Calculations on hexagonal perovskite Ba3Cr2WO9 with r2SCAN+U yield a bulk modulus B of 140 GPa.
Calculations on orthorhombic ScPuS3 (space group Pnma, orthorhombic) with HSE06 yield a calculated direct gap E_g^dir of 2.36 eV.
Calculations on tetragonal GdCm(PO4)2 (space group I-4m2, tetragonal) with r2SCAN yield a distance to the convex hull of 7 meV atom⁻¹, an atomization energy per atom of 6.30 eV/atom, a density of 6.49 g/cm3 and a net magnetic moment of 0.00 μB per formula unit.
Calculations on Au2InAlTe4 (space group I-4) with r2SCAN + spin-orbit coupling yield a band gap E_g including spin-orbit coupling (r2SCAN) of 0.07 eV.
With r2SCAN+U, we obtain for monoclinic Ca2GdMoO6 (space group P21/c, monoclinic) a ⟨μ_spin(Gd)⟩ including induced moments of 7 Bohr magnetons and a ⟨μ_spin(Mo)⟩ including induced moments of 1 Bohr magnetons.
Calculations on orthorhombic CsGaCl4 (space group Pnma, orthorhombic) with r2SCAN+rVV10 shifted to the HSE06 gap yield a refractive index extrapolated to infinite wavelength of 1.65, a high-frequency dielectric constant ε_∞ of 2.72, a RI at 589 nm of 1.67, a Δn(λ → ∞) of 0.014, a birefringence (λ = 589 nm) of 0.014 and an Abbe's number of 48.
With r2SCAN, we obtain for monoclinic Na3CeF7 (space group Cm, monoclinic) a distance to the convex hull of 25 meV atom⁻¹, an atomization energy per atom of 4.67 eV/atom and a density of 3.46 g/cm3.
With r2SCAN, we obtain for rhombohedral ZrCr3 (space group R-3m, rhombohedral) a shear modulus G of 56.6 GPa, an E of 139 GPa, a negative ratio of transverse to axial strain of 0.23, a density of 6.30 g/cm3, a bulk modulus (K) of 84.1 GPa and an A_U of 0.56.
Calculations on tetragonal HfMnRh2 (space group P4/mmm, tetragonal) with r2SCAN yield a formation energy from the elements of -0.83 eV/atom.
Calculations on orthorhombic LiLa2HfS5 (space group Cmc21, orthorhombic) with r2SCAN yield an average volume per atom of 21.3 Å³/atom.
Calculations on Ba2BiIrO6 (space group Fm-3m) with r2SCAN yield a magnetic Curie temperature of 184 K, a magnetic transition temperature (MFA) of 242 K, a Weiss temperature of 242 K and a magnon band width of 94 meV.
With r2SCAN, we obtain for antiperovskite Sm3TlC a real part ε_1 of the complex permittivity for 633 nm light of 8.2 and an imaginary permittivity ε″ at 633 nm of 19.
Calculations on hexagonal HfPdGa (space group P63/mmc, hexagonal) with r2SCAN yield a magnitude of e²qQ/h at the Pd site of 161 MHz, a frequency of the uppermost Pd NQR line of 48.3 MHz, a gallium electric field gradient (V_zz) of 11.1 ×10²¹ V/m², an electric field gradient asymmetry η at the gallium nucleus of 0.01, a magnitude of e²qQ/h at the Ga site of 45.8 MHz and a frequency of the uppermost Ga NQR line of 22.9 MHz.
Calculations on LaPd2Sb (space group R-3m) with r2SCAN yield a Bader volume averaged over La sites of 22.0 Å³, a Bader volume averaged over Pd sites of 21.1 Å³ and a Bader volume averaged over Sb sites of 25.6 Å³.
Calculations on tetragonal UGeO4 (space group I41/amd, tetragonal) with r2SCAN+U yield a net magnetization of 0.00 μB/atom.
With r2SCAN, we obtain for tetragonal RuRhPt4 (space group P4/mmm, tetragonal) a Ru-4d N(E_F) per eV per Ru atom of 1.63, a Rh-4d N(E_F) per eV per Rh atom of 1.21 and a Pt-5d N(E_F) per eV per Pt atom of 0.78.